DFT results

1. K₃Ca₂USe₆ (space group C2/m, monoclinic): r2SCAN+rVV10 average Bader charge of K 0.80 e, average Bader charge of Ca 1.50 e, average Bader charge of U 2.05 e, average Bader charge of Se -1.24 e
2. Y₂FeSn₆ (space group Cmmm, orthorhombic): r²SCAN plasma energy 3.53 eV, r.m.s. Fermi speed 5.48 ×10⁵ m/s, electrical resistivity times electron MFP 23.9 ×10⁻¹⁶ Ω m², minimum plasma frequency 2.27 eV, maximum plasma energy ħω_p 4.27 eV, electrical resistivity times electron mean free path (ρ·λ) for transport along the best axis 17.4 ×10⁻¹⁶ Ω m²
3. Cs3NaCr2O8 (space group P-3m1): r²SCAN electron density-of-states effective mass 11 m₀, conduction band effective density of states Nc at 300 K 9.5e+20 per cm³, energy offset of the second conduction band from the first 0.01 eV, hole effective mass 5.8 m₀, density-of-states mass md* for holes 8.1 m₀, Nv at 300 K 5.8e+20 per cm³
4. Na₂MnTe₂ (space group Ibam, orthorhombic): r2SCAN+rVV10 formation energy -0.9 eV per atom